DFT results

r2SCAN+U predicts that KNaPu2Br8 (P2/m, no. 10) has a mean atoms-in-molecules (AIM) charge on K of 0.85 e, a mean atoms-in-molecules (AIM) charge on Na of 0.89 e, a mean atoms-in-molecules (AIM) charge on Pu of 1.97 e and a mean atoms-in-molecules (AIM) charge on Br of -0.71 e.

r2SCAN+rVV10 gives RbNa2Ag3As2 (R-3m) a mean atoms-in-molecules (AIM) charge on Rb of 0.73 e, a mean atoms-in-molecules (AIM) charge on Na of 0.83 e, a mean atoms-in-molecules (AIM) charge on Ag of -0.16 e and a mean atoms-in-molecules (AIM) charge on As of -0.96 e.

r2SCAN+U gives Na9Co2O7 (Pca21, no. 29) a mean atoms-in-molecules (AIM) charge on Na of 0.85 e, a mean atoms-in-molecules (AIM) charge on Co of 1.21 e and a mean atoms-in-molecules (AIM) charge on O of -1.43 e.

DFT-r2SCAN predicts that Sc5Pd4Ag (P4/mmm, no. 123) has a mean atoms-in-molecules (AIM) charge on Sc of 1.59 e, a mean atoms-in-molecules (AIM) charge on Pd of -1.64 e and a mean atoms-in-molecules (AIM) charge on Ag of -1.39 e.

DFT-r2SCAN gives Rb2BaPt2(CN)8 (P4/mmm, no. 123) a mean atoms-in-molecules (AIM) charge on Rb of 0.90 e, a mean atoms-in-molecules (AIM) charge on Ba of 1.74 e, a mean atoms-in-molecules (AIM) charge on Pt of 0.63 e, a mean atoms-in-molecules (AIM) charge on C of 0.85 e and a mean atoms-in-molecules (AIM) charge on N of -1.45 e.

DFT-r2SCAN predicts that Ti2FeRh (Fm-3m, no. 225) has a mean atoms-in-molecules (AIM) charge on Ti of 1.37 e, a mean atoms-in-molecules (AIM) charge on Fe of -0.85 e and a mean atoms-in-molecules (AIM) charge on Rh of -1.88 e.

DFT-r2SCAN gives ordered Ba0.2Sr0.1Ca0.7 (Cmmm, no. 65) a mean atoms-in-molecules (AIM) charge on Ba of 0.51 e, a mean atoms-in-molecules (AIM) charge on Sr of 0.84 e and a mean atoms-in-molecules (AIM) charge on Ca of -0.19 e.

DFT-r2SCAN predicts that ZrNb2Al2 (P4/mbm) has a mean atoms-in-molecules (AIM) charge on Zr of 1.11 e, a mean atoms-in-molecules (AIM) charge on Nb of -0.03 e and a mean atoms-in-molecules (AIM) charge on Al of -0.53 e.

DFT-r2SCAN predicts that ScZrB4 (P6/mmm, no. 191) has a mean atoms-in-molecules (AIM) charge on Sc of 1.58 e, a mean atoms-in-molecules (AIM) charge on Zr of 1.67 e and a mean atoms-in-molecules (AIM) charge on B of -0.81 e.

r2SCAN+U predicts that MgMn5O8 (I-4m2, no. 119) has a mean atoms-in-molecules (AIM) charge on Mg of 1.75 e, a mean atoms-in-molecules (AIM) charge on Mn of 1.75 e and a mean atoms-in-molecules (AIM) charge on O of -1.31 e.

DFT-r2SCAN predicts that Ti2N2S (P63/mmc) has a mean atoms-in-molecules (AIM) charge on Ti of 2.03 e, a mean atoms-in-molecules (AIM) charge on N of -1.47 e and a mean atoms-in-molecules (AIM) charge on S of -1.11 e.

r2SCAN+rVV10 predicts that SrCaMg2Bi4 (I4mm, no. 107) has a mean atoms-in-molecules (AIM) charge on Sr of 1.39 e, a mean atoms-in-molecules (AIM) charge on Ca of 1.41 e, a mean atoms-in-molecules (AIM) charge on Mg of 1.50 e and a mean atoms-in-molecules (AIM) charge on Bi of -1.45 e.

DFT-r2SCAN predicts that Y6RhS4 (Cmcm) has a mean atoms-in-molecules (AIM) charge on Y of 1.60 e, a mean atoms-in-molecules (AIM) charge on Rh of -2.91 e and a mean atoms-in-molecules (AIM) charge on S of -1.68 e.

DFT-r2SCAN gives YBi2O4Te (P4/mmm, no. 123) a mean atoms-in-molecules (AIM) charge on Y of 2.29 e, a mean atoms-in-molecules (AIM) charge on Bi of 1.78 e, a mean atoms-in-molecules (AIM) charge on O of -1.32 e and a mean atoms-in-molecules (AIM) charge on Te of -0.56 e.

DFT-r2SCAN predicts that cubic perovskite RbPdF3 has a mean atoms-in-molecules (AIM) charge on Rb of 0.91 e, a mean atoms-in-molecules (AIM) charge on Pd of 1.28 e and a mean atoms-in-molecules (AIM) charge on F of -0.73 e.

DFT-r2SCAN predicts that YCuW2O8 (P-1, no. 2) has a mean atoms-in-molecules (AIM) charge on Y of 2.36 e, a mean atoms-in-molecules (AIM) charge on Cu of 0.83 e, a mean atoms-in-molecules (AIM) charge on W of 3.08 e and a mean atoms-in-molecules (AIM) charge on O of -1.17 e.

r2SCAN+rVV10 gives Cs4U3PuS8 (R-3m, no. 166) a mean atoms-in-molecules (AIM) charge on Cs of 0.77 e, a mean atoms-in-molecules (AIM) charge on U of 1.95 e, a mean atoms-in-molecules (AIM) charge on Pu of 1.73 e and a mean atoms-in-molecules (AIM) charge on S of -1.33 e.

DFT-r2SCAN gives HfRhPt4 (C2/m) a mean atoms-in-molecules (AIM) charge on Hf of 1.96 e, a mean atoms-in-molecules (AIM) charge on Rh of -0.02 e and a mean atoms-in-molecules (AIM) charge on Pt of -0.48 e.

DFT-r2SCAN gives ScZn2Ge (P4/mmm, no. 123) a mean atoms-in-molecules (AIM) charge on Sc of 1.45 e, a mean atoms-in-molecules (AIM) charge on Zn of -0.23 e and a mean atoms-in-molecules (AIM) charge on Ge of -0.99 e.

DFT-r2SCAN gives AgZnPO4 (P21) a mean atoms-in-molecules (AIM) charge on Ag of 0.73 e, a mean atoms-in-molecules (AIM) charge on Zn of 1.39 e, a mean atoms-in-molecules (AIM) charge on P of 3.87 e and a mean atoms-in-molecules (AIM) charge on O of -1.50 e.

DFT-r2SCAN predicts that CaCu6Au6 (Immm) has a mean atoms-in-molecules (AIM) charge on Ca of 1.46 e, a mean atoms-in-molecules (AIM) charge on Cu of 0.21 e and a mean atoms-in-molecules (AIM) charge on Au of -0.45 e.

DFT-r2SCAN predicts that Sr5Al2Si7 (C2/m, no. 12) has a mean atoms-in-molecules (AIM) charge on Sr of 1.34 e, a mean atoms-in-molecules (AIM) charge on Al of 1.28 e and a mean atoms-in-molecules (AIM) charge on Si of -1.33 e.

r2SCAN+U predicts that MnNpO4(OH)2 (P-1) has a mean atoms-in-molecules (AIM) charge on Mn of 1.91 e, a mean atoms-in-molecules (AIM) charge on Np of 3.01 e, a mean atoms-in-molecules (AIM) charge on O of -1.02 e and a mean atoms-in-molecules (AIM) charge on H of 0.61 e.

DFT-r2SCAN predicts that Mg5Zr (P-1) has a mean atoms-in-molecules (AIM) charge on Mg of 0.63 e and a mean atoms-in-molecules (AIM) charge on Zr of -3.06 e.

r2SCAN+rVV10 gives Ag8GeTe6 (P1, no. 1) a mean atoms-in-molecules (AIM) charge on Ag of 0.17 e, a mean atoms-in-molecules (AIM) charge on Ge of 0.47 e and a mean atoms-in-molecules (AIM) charge on Te of -0.30 e.

r2SCAN+rVV10 gives Ba2HfS4 (P21/m, no. 11) a mean atoms-in-molecules (AIM) charge on Ba of 1.51 e, a mean atoms-in-molecules (AIM) charge on Hf of 2.04 e and a mean atoms-in-molecules (AIM) charge on S of -1.27 e.

DFT-r2SCAN gives Ca2Ag4F9 (C2/c, no. 15) a mean atoms-in-molecules (AIM) charge on Ag of 0.89 e, a mean atoms-in-molecules (AIM) charge on Ca of 1.68 e and a mean atoms-in-molecules (AIM) charge on F of -0.77 e.

r2SCAN+rVV10 gives K2TcBr6 (Fm-3m, no. 225) a mean atoms-in-molecules (AIM) charge on K of 0.88 e, a mean atoms-in-molecules (AIM) charge on Tc of 1.42 e and a mean atoms-in-molecules (AIM) charge on Br of -0.53 e.

DFT-r2SCAN gives CuSn2S4 (Fd-3m, no. 227) a mean atoms-in-molecules (AIM) charge on Cu of 0.61 e, a mean atoms-in-molecules (AIM) charge on Sn of 1.48 e and a mean atoms-in-molecules (AIM) charge on S of -0.89 e.

DFT-r2SCAN gives Ag5AsO6 (C2/m) a mean atoms-in-molecules (AIM) charge on Ag of 0.75 e, a mean atoms-in-molecules (AIM) charge on As of 2.76 e and a mean atoms-in-molecules (AIM) charge on O of -1.09 e.

DFT-r2SCAN gives La2Ni3CuSn4 (P-4m2, no. 115) a mean atoms-in-molecules (AIM) charge on La of 1.53 e, a mean atoms-in-molecules (AIM) charge on Ni of -0.62 e, a mean atoms-in-molecules (AIM) charge on Cu of -0.37 e and a mean atoms-in-molecules (AIM) charge on Sn of -0.20 e.

DFT-r2SCAN gives CsNa2LiH4 (Cmcm) a mean atoms-in-molecules (AIM) charge on Cs of 0.73 e, a mean atoms-in-molecules (AIM) charge on Na of 0.84 e, a mean atoms-in-molecules (AIM) charge on Li of 0.87 e and a mean atoms-in-molecules (AIM) charge on H of -0.82 e.